Computed values

| Compound | Space group | System | Theory | Remark | Result |
|---|---|---|---|---|---|
| β-Si3N4 | P63/m | Sn on Si's site, in its lowest form at each charge | HSE | not checked against measurements | formation energy relative to the unstrained crystal at -1.5% hydrostatic volume strain, charge -2, Fermi energy at the valence band edge 236 meV; formation energy relative to the unstrained crystal at +1.5% hydrostatic volume strain, charge -2, Fermi energy at the valence band edge -249 meV; E_form(ε_biax = -2%) − E_form(ε_biax = 0), (001) plane, q = -2, E_F = E_V 622 meV; E_form(ε_biax = +2%) − E_form(ε_biax = 0), (001) plane, q = -2, E_F = E_V -742 meV; formation energy at -1% strain under [100] uniaxial stress relative to the unstrained crystal, charge state -2, energetically most favourable orientation, Fermi level at the valence band maximum -33 meV; formation energy at +1% strain under [100] uniaxial stress relative to the unstrained crystal, charge state -2, energetically most favourable orientation, Fermi level at the valence band maximum -236 meV |
| atomic H adsorbed on Al/Ni-terminated NiAl(110) precovered with 2.4 (Cp) per nm² | - | surface cell area 1.64 nm² | rev-vdW-DF2 | this method missed its lab check on clean surfaces; the search may have missed a lower arrangement of the layer | energy of formation from H2(g) -0.29 eV |
| chlorine-terminated m-HfO2(-111) with a Cl surface density of 9.2 nm⁻² | - | reaction Hf(Me2amd)* + 3 Cl* → Hf vacancy + HfCl3(Me2amd)(g) (Me2amd = N,N'-dimethylacetamidinate) at a top Hf atom (originally bonded to 4 O and 3 Cl), 1.31 nm² surface cell | r²SCAN+rVV10 | not checked against measurements; includes the strain of a crowded layer; may include a rearrangement of the surface | desorption energy of the volatile etch product 2.23 eV |
| the reaction cyclo[CH(SiCl)CHCHCHCH]* → (Cp)* + SiCl* on Co/Si-terminated CoSi(100) | - | - | harmonic transition-state theory on rev-vdW-DF2 | this method missed its lab check on barriers | log10(k_f/s⁻¹) at 200 °C 5.5; log10(k_f/s⁻¹) at 300 °C 6.8; log10(k_f/s⁻¹) at 400 °C 7.8; log10 of the reverse rate constant in s⁻¹ at 300 °C, per site at unit coverages 8.4 |
| In-Ga-Zn oxide (amorphous, 1:3:6 metal atomic ratio) | - | O atom (bonded to 2 Ga and 1 Zn; 3.11 Å from the defect) at an O vacancy holding one H (charge -1; as H on metal; the missing O was bonded to 2 Ga and 1 Zn; nearest metals Ga at 1.8 Å, Zn at 2.0 Å, Ga at 2.4 Å, Zn at 2.5 Å and Zn at 3.1 Å) | LAK on r²SCAN geometries | such values missed their lab check; a learned potential made the glass; it may ionize in a larger cell; metals trap two of the electrons, and in HSE06 such forms are almost never as stable as charge +1 | oxygen-17 quadrupolar coupling C_Q 4.80 MHz |
| bare (100) face of TiN | - | MoCl5 adsorbed on a full inhibitor layer of thiophene (bound by thiophene → C4H3S* + ½ H2; 3.9 per nm²), less one molecule per cell,, lateral cell area 1.78 nm², under 10 Pa of gas | transition-state theory on r²SCAN+rVV10 | not checked against measurements; its electronic state is in doubt; with estimated vibrations | lg θ_eq for molecular adsorption at 400 °C, with no reactions considered 0.0 |
| CHCHCHCHC/NiSi(010) (Ni/Si-terminated, axis convention b < a < c) | - | - | optB88-vdW//rev-vdW-DF2 | the same calculation in rev-vdW-DF2 missed its lab check; the surface itself rearranges | formation energy (reference species: CH4(g), H2(g)) 4.57 eV |
| Ca and Si co-doped wurtzite AlN (8.33% and 8.33% of cation sites, respectively) | - | (0001) film, biaxial strain ε = +1%, one Al40Ca4Si4N48 quasirandom cell, no domain walls | DFT-LDA | not checked against measurements | piezoelectric coefficient e33 1.87 C/m²; piezoelectric coefficient e31 -0.55 C/m²; piezoelectric coefficient e15 -0.34 C/m²; e31,f -1.27 C/m² |
| BaPdSb2 | Cmcm, no. 63 | structure optimized with r2SCAN, axes chosen so that b > c > a | r²SCAN + SOC | without dispersion, so weakly bound layers or chains may lie too far apart | ballistic conductance per unit area across the (111) plane 0.294 ×10¹⁵ S/m² |
| tantalum(III) nitride (TaN) | P-6m2, no. 187 | Al dissolved, chemical-potential range limited by precipitation of the pure elements or by vacancies forming spontaneously, without other compounds as competing phases | RPBE on r²SCAN geometries | the same calculation in r2SCAN missed its lab check; this route is in doubt | equilibrium activation energy for diffusion by the Ta vacancy mechanism, relative to its most stable site (Ta-rich limit) 5.68 eV; equilibrium E_a for Ta-vacancy-assisted diffusion from the ground-state site, N-rich 3.79 eV |
| the gas-phase reaction AlMe2Cl + HF → AlMeFCl + CH4 | - | - | transition-state theory on ωB97M-V//PBE0-D3(BJ) | not checked against measurements; the reactants first form a complex; the barrier from the reactants' complex may be much higher | log10 of the pseudo-first-order rate coefficient (s⁻¹) at 200 °C under 100 Pa of the co-reactant 5.0; log10 of the pseudo-first-order rate coefficient (s⁻¹) at 300 °C under 100 Pa of the co-reactant 4.6; log10 of the pseudo-first-order rate coefficient (s⁻¹) at 400 °C under 100 Pa of the co-reactant 4.4 |
| methylated a-SiO2 (SiOCH model) with 2.8 Si-CH3 and 1.4 OH per nm² | - | reaction C-H* + RuO4 → C-(RuO4·H)* at a full inhibitor layer of methanesulfonic acid (bound by MeSO3H + OH* → CH3SO3* + H2O; 0.7 per nm²), lateral cell area 1.45 nm², under 10 Pa of gas | transition-state theory on rev-vdW-DF2//r²SCAN+rVV10 | not checked against measurements; one patch of a glass that a learned potential made; the slab may have a lower form; with estimated vibrations | activation energy for reaction out of the adsorbed state from the Arrhenius equation at 250 °C 1.19 eV; lg(k/s⁻¹) for the reaction starting from the adsorbed state, 250 °C 0.2; log10 k_r (reverse reaction, k_r in s⁻¹) at 250 °C 1.9; log10 of the gross forward rate per site in s⁻¹ at 250 °C, not corrected for the reverse reaction -8.2 |
| polar orthorhombic (Pca21) ZrO2 with Nb on 12.5% of the cation sites and N on 6.25% of the anion sites | - | stress-free, one quasi-random Zr28Nb4O60N4 cell, uniform polarization reversal with the polar and spacer layers swapping roles | r²SCAN | not checked against measurements | polarisation switching barrier 55.6 meV per formula unit; total energy change on polarization reversal with the dopant configuration frozen 29.9 meV per formula unit; ½ΔP on switching, c-axis component 53.4 μC/cm² |
| C2/m β-Ga2O3 with 2.78% I-for-O substitution (1.6×10²¹ dopants per cm³) | - | periodic array of neutral dopants, site beside 3 Ga (1 of them tetrahedral), at the undoped r2SCAN lattice, no spin-orbit coupling | r²SCAN | the same calculation in HSE06 missed its lab check; forms that distort the whole host were lower | conductivity effective mass along a for the undoped host with rigid bands filled to the same electron concentration 0.501 m0; m*_opt along b (rigid-band model of the undoped host at the same electron density) 0.479 m0; optical mass m*_opt normal to the ab plane (undoped host, rigid bands, same electron concentration) 0.475 m0 |
| 4-layer MoS2 nanosheet with AbA–BcB–CbC–AcA interlayer registry | - | stacking order: bottom → top, anions: uppercase | DFT-LDA | not checked against measurements | mean electrostatic potential at the atomic positions in layer 2 referenced to that in layer 1 (bottom layer counted first) -68.8 mV; mean electrostatic potential at the atomic positions in layer 3 referenced to that in layer 2 (bottom layer counted first) 0.0 mV; mean electrostatic potential at the atomic positions in layer 4 referenced to that in layer 3 (bottom layer counted first) 68.8 mV |
| oxidation of SiH(SiH3)2-SiH3 (a cluster analogue of silicon) at its Si-Si linkage by H2O2 plus HF in aqueous media | - | 3 further explicit waters, etchant at 1 mol/L, its parts already together, an alternative to the lowest path found, one-step oxidation | ωB97M-V/C-PCM//B3LYP-D4 | this method missed its lab check | ΔG‡(25 °C, largest rise from reactants or any earlier minimum) 139.4 kJ/mol |
| amorphous HfO2 on single-layer MoS2 | - | O atom (bonded to 2 Hf at 1.89 to 2.07 Å with an angle of 144°; 0.0 Å from the defect's centre; 2.0 Å into the amorphous HfO2 from the interface) at an O dangling bond (backed by one Hf) (charge -1; 2.0 Å into the amorphous HfO2 from the interface) in a stack | HSE06 ΔSCF on HSE06+D3(BJ) geometries | atoms' shifts narrowly missed their lab check; one small model of the interface | core-level shift (CLS) of O 1s from its mean binding energy inside the pristine (defect-free) amorphous HfO2 -1.46 eV |
| gas-phase dissociative ionization e⁻ + ZrCp2Cl → ZrCpCl⁺ + Cp + 2 e⁻ | - | - | B2GP-PLYP-D3(BJ)//ωB97X-D3(BJ) | not checked against measurements | thermodynamic energy threshold E_thr at 0 K 11.01 eV |
| EtNH2 adsorbed on hydroxylated anatase TiO2(001), with 4.7 terminal OH per nm² | - | associative (non-dissociative) adsorption at 0.78 nm⁻² | rev-vdW-DF2//r²SCAN+rVV10 | not checked against measurements; the real surface's reconstruction is left out; at best metastable, as a reacted form is lower in r2SCAN+rVV10 | adsorption energy E_ads (negative = exothermic) -0.98 eV |
| Ti + Ni system (two neutral atoms in free space) | - | lowest-energy state found, μ > 0 for Ni(δ+) polarity | scalar-relativistic r²SCAN | - | electric dipole moment at an internuclear distance of 0.2 Å 1.54 D; electric dipole moment at an internuclear distance of 0.25 Å 0.84 D; electric dipole moment at an internuclear distance of 0.3 Å 0.22 D; electric dipole moment at an internuclear distance of 0.35 Å 0.63 D; electric dipole moment at an internuclear distance of 0.4 Å -1.21 D; electric dipole moment at an internuclear distance of 0.45 Å -2.86 D |
| In-Ga-Zn oxide (amorphous, 5:1:3 metal atomic ratio) | - | O atom (bonded to 3 In and 1 Zn; 2.70 Å from the defect) at interstitial H (charge -1; as H on metal; nearest metals Zn at 1.7 Å, Zn at 1.8 Å, Zn at 1.9 Å, In at 3.3 Å and In at 3.3 Å) | r²SCAN | not checked against measurements; a learned potential made the glass; usually not the lowest form at this charge; without the cell's charged background, about 0.2 eV higher per unit of positive charge; with the core hole its sign may differ | O 1s BE shift (initial state only) vs. mean O BE of the defect-free film -0.41 eV; initial-state ΔBE(O 1s) vs. the same atom without the defect -0.20 eV |
| IGZO (ZnInGaO4) | R3m, no. 160 | Sb_Ga center, ordered host, defect charge +2, defect density 1E20/cm³, carrier scattering of phonons omitted, direction-averaged | PBEsol (partly with r²SCAN force constants) + T-matrix and Boltzmann transport | the same calculation in r2SCAN missed its lab check on dopants that give free carriers; the real, disordered material conducts heat much less well | κ_L (300 K, defect mass perturbation only) 22.3 W/(m K) |
| hydrogenated amorphous silicon carbonitride (SiCN:H) with 39% H (modelled as Si36N22C28H54) | - | reaction Si-CH3 + NH3 → Si-NH2 + CH4 of one molecule with one Si-CH3 bond, at one 1.86 Å bond picked for a low transition state, with the attacked Si bonded to 2 N and 2 C, and the leaving C to 3 H and 1 Si at angles of 110°, 111° and 112° to the bond | transition-state theory on r²SCAN+rVV10 | not checked against measurements; the glass is a bond-switching model; no tunnelling or back reaction | decadic logarithm of the kinetic prefactor in s⁻¹ with the zero-point vibrational term at 900 °C 11.5 |
| junction of two fcc Rh(111) electrodes with 7.1 N atoms per nm² between them | - | order bottom → top, close-packed rows parallel, leads in twin relation | r²SCAN | an idealized interface | σ_Bader(N) -5.6 e/nm² |